Simulation summary

LaTiTaIr2 in I-4m2 / r2SCAN / shear modulus: 48.2 GPa / Young's modulus: 131 GPa / Poisson ratio: 0.36 / density: 12.1 g/cm³ / hydrostatic bulk modulus: 155 GPa / universal anisotropy index: 0.40
Sc2MgZr in P4/mmm / r2SCAN / shear modulus: 32.7 GPa / Young's modulus: 82.9 GPa / Poisson ratio: 0.27 / density: 3.58 g/cm³ / hydrostatic bulk modulus: 59.5 GPa / universal anisotropy index: 2.5
AuAlTe2 in Cc / r2SCAN+rVV10 / shear modulus: 12.1 GPa / Young's modulus: 30.2 GPa / Poisson ratio: 0.24 / density: 6.64 g/cm³ / hydrostatic bulk modulus: 15.2 GPa / universal anisotropy index: 2.4
Ti5Fe4Ir in P4/mmm / r2SCAN / shear modulus: 73.5 GPa / Young's modulus: 173 GPa / Poisson ratio: 0.18 / density: 7.93 g/cm³ / hydrostatic bulk modulus: 86.6 GPa / universal anisotropy index: 0.27